First-principles data

r²SCAN+rVV10 gives a single Zr adatom on monolayer MoTe2 (remark: this method missed its lab check on metal adatoms) an adsorption energy relative to the free atom (negative = bound) of -2.239 eV.